Compound & Space group & Case & Method & Lattice parameter a [Å] & Unit-cell parameter b [Å] & Unit-cell edge length c [Å] & ρ_calc [g/cm³] & Mean nearest-neighbour (NN) spacing [Å] & d_min(Ir–first shell) [Å] \\
\hline
WIrO4 & Cmmm & -1.6% axial strain in the [010] direction & DFT-LDA & 6.457 & 6.522 & 3.029 & 11.46 & 1.945 & 1.967 \\